Computed values

At the r²SCAN+rVV10 level, m-ZrO2(-111), clean before modification, with 6.8 O nm⁻² converted to 2 Br each (simulation cell with a 1.33 nm² cross-section parallel to the surface) (remark: a rebuilt layer, which a real surface needn't reach; from a provisional projection) shows an ICOHP(Br-Zr), mean for added Br bonded to 2 Zr of -2.87 eV and a mean BO(Br–Zr) by ICOBI, added Br bonded to 2 Zr of 0.52.